DFT results

Crystal; Symmetry; Functional; Formation enthalpy [eV atom⁻¹]; lab value
O6PrSe2Tl; C2/c; DFT (r2SCAN); -1.66; -
Pd2Pt3V3; Immm; DFT (r2SCAN); -0.49; -
BrClIr2Se2; Pmm2; r2SCAN+rVV10; -0.42; -
AlCu2Pt5; Pbam; DFT (r2SCAN); -0.44; -
AsTiY; P4/nmm; DFT (r2SCAN); -1.14; -
Ni2PdF6; P42/mnm; r2SCAN+U; -2.00; -
IrCu8; I4/mmm; DFT (r2SCAN); 0.04; -
ClNpO; R-3m; r2SCAN+rVV10; -3.09; -
Li3SmTb2Te6; C2/m; r2SCAN+rVV10; -1.53; -
KO4PaRb; I4mm; DFT (r2SCAN); -2.66; -
AlC2GeNb4; P-6m2; DFT (r2SCAN); -0.58; -
Ga9Ni2Sc3; Immm; DFT (r2SCAN); -0.54; -
Ag2Te3; R-3m; r2SCAN+rVV10; 0.01; -
Li5ThP3; Cmcm; DFT (r2SCAN); -0.99; -
germanium dioxide; C2/c; DFT (r2SCAN); -1.73; GeO2 (hexagonal, P3121): formation enthalpy -557.82 kJ/mol (298 K)
TaNi3Zn2; P4/mmm; DFT (r2SCAN); -0.23; -
La3P4Pt4; Immm; DFT (r2SCAN); -1.31; -
AgAuBi; F-43m; DFT (r2SCAN); 0.02; -
Sc3PdAl3Sn2; P-62m; DFT (r2SCAN); -0.69; -
GaO4TlZn; R3m; DFT (r2SCAN); -1.48; -
Cs3NaO8W2; P-3m1; DFT (r2SCAN); -2.36; -
Cr5KO8; C2/m; r2SCAN+U; -2.30; -
C10H10N4O; P-1; r2SCAN+rVV10; -0.08; -
AlY2Zr; Imm2; DFT (r2SCAN); -0.16; -
TmBi; Fm-3m; r2SCAN+rVV10; -1.05; -
AgBClF4; P4/nmm; DFT (r2SCAN); -2.13; -
ScHf5Co6; Cmmm; DFT (r2SCAN); -0.41; -
C2F5La4; Immm; DFT (r2SCAN); -2.79; -
Au2Ba6NS; P21/c; r2SCAN+rVV10; -0.93; -
O8Pu2Sr; C2/m; DFT (r2SCAN); -2.47; -
CoHf2Zr; Cmcm; DFT (r2SCAN); -0.15; -
Ni4Rh3; C2/m; DFT (r2SCAN); 0.02; -